Simulation summary

Ir Σ3(111) with substitutional P at one expanded GB site in a cell of 3 times the boundary area by PET-MAD (a learned potential) → segregation energy per defect 0.0900 eV, boundary energy 0.15 J/m², excess volume 0.680 Å